Calculated properties

| formula | system | theory | remark | band velocity relative to the undoped band's (corrected for the array's band folding, at the Fermi surface) | spectral weight kept by the unfolded band (at the Fermi surface) [%] | share of the band on Ge (at the Fermi surface) [%] | share of the band on the replaced atom before doping (at the Fermi surface) [%] |
|---|---|---|---|---|---|---|---|
| BP (F-43m) with a substitutional germanium concentration of 1.3×10²¹ cm⁻³ (3.12% of the phosphorus sublattice) | periodic array of neutral dopants, at the undoped r2SCAN lattice, no spin-orbit coupling | LAK on r2SCAN geometries | not checked against measurements | 0.96 | 83 | 7.9 | 1.8 |